[SevenNet-0 (machine-learned potential)] Sc2TiBiO6 [R3, No. 146]: bulk modulus = 131 GPa